Simulation summary

We ran one-shot HSE06 on r2SCAN+rVV10 orbitals and geometries on a free-standing (001) film of 6 cation layers cut from antipolar orthorhombic (Pbca) ZrO2 (indexed on a 10.1 × 5.3 × 5.1 Å cell, bare, doped with 1 Sr for Zr and 1 O vacancy per 53 Å² cell, dopants in the outermost cation layer) (remark: the same calculation in r2SCAN+rVV10 missed its lab check; the doped film is only metastable with the dopants in the middle; includes a rearrangement of a face with the dopants in the middle) and found that its E_seg (vs. film center, < 0 favorable) is -1.707 eV per Sr.
When a free-standing rock-salt (Fm-3m) MgO(100) slab with 7 cation layers (dopants in the second cation layer: 1 Sr for Mg in a bare 3×3 cell of 79 Å²) is calculated with r2SCAN on r2SCAN+rVV10 geometries (remark: the same calculation in r2SCAN+rVV10 missed its lab check), the E_seg (vs. film center, < 0 favorable) is -0.143 eV per Sr.